iron ad-atom on a single freestanding sheet of 2H-phase MoS₂; r²SCAN+rVV10 (remark: not checked against measurements); formation energy of the neutral defect relative to bulk bcc Fe: 2.81 eV
iodine ad-atom on a single freestanding sheet of 2H-phase WS₂; hybrid DFT (HSE06) (remark: not checked against measurements); neutral-state formation energy with the I chemical potential set to elemental solid I: 0.90 eV
Ni on W's site in free-standing monolayer 2H-WSe2; rev-vdW-DF2 (remark: not checked against measurements); E_f (q = 0, fcc Ni and bcc W references): 3.32 eV
oxygen ad-atom on a single freestanding sheet of 2H-phase MoTe₂; hybrid DFT (HSE06) (remark: the same atoms are lower as another defect; not checked against measurements); neutral defect formation energy referenced to O₂ gas: 0.34 eV